Simulation summary

IrTiSi2 [#31] was studied in PET-OMat-S (machine-learned potential), where its incompressibility equals 174 GPa.